DFT results

Compound  Space group  Theory  Result
K$_{2}$S$_{2}$O$_{7}$  C2/c  DFT-r2SCAN  per-axis rms displacement of K atoms from equilibrium at 298 K 0.158 angstrom; per-axis rms displacement of S atoms from equilibrium at 298 K 0.128 angstrom; per-axis rms displacement of O atoms from equilibrium at 298 K 0.162 angstrom
cubic perovskite BaRuO3  Pm-3m  DFT-r2SCAN  per-axis rms displacement of Ba atoms from equilibrium at 298 K 0.070 angstrom; per-axis rms displacement of Ru atoms from equilibrium at 298 K 0.049 angstrom; per-axis rms displacement of O atoms from equilibrium at 298 K 0.085 angstrom
Rb$_{3}$BS$_{3}$  P2$_{1}$/c  r2SCAN+rVV10  per-axis rms displacement of Rb atoms from equilibrium at 298 K 0.169 angstrom; per-axis rms displacement of B atoms from equilibrium at 298 K 0.135 angstrom; per-axis rms displacement of S atoms from equilibrium at 298 K 0.157 angstrom
AgZn2AlO4  I-42m  DFT-r2SCAN  per-axis rms displacement of Ag atoms from equilibrium at 298 K 0.130 angstrom; per-axis rms displacement of Zn atoms from equilibrium at 298 K 0.091 angstrom; per-axis rms displacement of Al atoms from equilibrium at 298 K 0.077 angstrom; per-axis rms displacement of O atoms from equilibrium at 298 K 0.091 angstrom
TiCa$_{2}$O$_{4}$  Fddd  DFT-r2SCAN  per-axis rms displacement of Ca atoms from equilibrium at 298 K 0.086 angstrom; per-axis rms displacement of Ti atoms from equilibrium at 298 K 0.074 angstrom; per-axis rms displacement of O atoms from equilibrium at 298 K 0.097 angstrom
double perovskite MoCoBa$_{2}$O$_{6}$  -  r2SCAN+U  per-axis rms displacement of Ba atoms from equilibrium at 298 K 0.077 angstrom; per-axis rms displacement of Co atoms from equilibrium at 298 K 0.070 angstrom; per-axis rms displacement of Mo atoms from equilibrium at 298 K 0.058 angstrom; per-axis rms displacement of O atoms from equilibrium at 298 K 0.085 angstrom
In$_{7}$S$_{10}$  R32  r2SCAN+rVV10  per-axis rms displacement of In atoms from equilibrium at 298 K 0.128 angstrom; per-axis rms displacement of S atoms from equilibrium at 298 K 0.136 angstrom
GaAgRb$_{2}$F$_{6}$  Fm$\bar{3}$m  DFT-r2SCAN  per-axis rms displacement of Rb atoms from equilibrium at 298 K 0.139 angstrom; per-axis rms displacement of Ag atoms from equilibrium at 298 K 0.109 angstrom; per-axis rms displacement of Ga atoms from equilibrium at 298 K 0.096 angstrom; per-axis rms displacement of F atoms from equilibrium at 298 K 0.176 angstrom
InCu$_{2}$Tm$_{2}$  P4/mbm  DFT-r2SCAN  per-axis rms displacement of Tm atoms from equilibrium at 298 K 0.090 angstrom; per-axis rms displacement of Cu atoms from equilibrium at 298 K 0.098 angstrom; per-axis rms displacement of In atoms from equilibrium at 298 K 0.099 angstrom
Ca$_{3}$SrS$_{4}$  Cmmm  DFT-r2SCAN  per-axis rms displacement of Sr atoms from equilibrium at 298 K 0.085 angstrom; per-axis rms displacement of Ca atoms from equilibrium at 298 K 0.091 angstrom; per-axis rms displacement of S atoms from equilibrium at 298 K 0.088 angstrom
CeRbTe$_{2}$  R$\bar{3}$m  r2SCAN+rVV10  per-axis rms displacement of Rb atoms from equilibrium at 298 K 0.144 angstrom; per-axis rms displacement of Ce atoms from equilibrium at 298 K 0.107 angstrom; per-axis rms displacement of Te atoms from equilibrium at 298 K 0.114 angstrom
Sr2AuBi  Fm-3m  r2SCAN+rVV10  per-axis rms displacement of Sr atoms from equilibrium at 298 K 0.116 angstrom; per-axis rms displacement of Au atoms from equilibrium at 298 K 0.188 angstrom; per-axis rms displacement of Bi atoms from equilibrium at 298 K 0.110 angstrom
MnNiP$_{2}$O$_{7}$  C2  r2SCAN+U  per-axis rms displacement of Ni atoms from equilibrium at 298 K 0.076 angstrom; per-axis rms displacement of Mn atoms from equilibrium at 298 K 0.101 angstrom; per-axis rms displacement of P atoms from equilibrium at 298 K 0.068 angstrom; per-axis rms displacement of O atoms from equilibrium at 298 K 0.095 angstrom
Ga$_{5}$Sm$_{3}$O$_{12}$  Ia$\bar{3}$d  DFT-r2SCAN  per-axis rms displacement of Sm atoms from equilibrium at 298 K 0.062 angstrom; per-axis rms displacement of Ga atoms from equilibrium at 298 K 0.062 angstrom; per-axis rms displacement of O atoms from equilibrium at 298 K 0.071 angstrom
Ca$_{2}$SiS$_{4}$  Pnma  DFT-r2SCAN  per-axis rms displacement of Ca atoms from equilibrium at 298 K 0.114 angstrom; per-axis rms displacement of Si atoms from equilibrium at 298 K 0.094 angstrom; per-axis rms displacement of S atoms from equilibrium at 298 K 0.109 angstrom
SrO$_{2}$H$_{2}$  Pnma  DFT-r2SCAN  per-axis rms displacement of Sr atoms from equilibrium at 298 K 0.095 angstrom; per-axis rms displacement of O atoms from equilibrium at 298 K 0.113 angstrom; per-axis rms displacement of H atoms from equilibrium at 298 K 0.183 angstrom